HfS2Se2Zr (C2), C2 configuration, 67% heteroatomic pairs; DFT (PBEsol); volume: 30.0 Å^3/atom
B2NP (P3m1), +2% uniaxial strain along [0001]; PET-OMat-S (machine-learned potential); volume: 8.9 Å^3/atom
MoS10Sn4 (P-3m1), under 6 GPa pressure; rVV10; volume: 20.1 Å^3/atom
CuInSb2Zn (Pmmm), under 1.5 GPa pressure; r2SCAN meta-GGA; volume: 22.4 Å^3/atom